{"formula": "CAN-SiO2 (480 K, 6 bar)", "case": "SF6/N2 mixture, 10% SF6", "xc": "The DFT code (rVV10)", "selectivity": 605}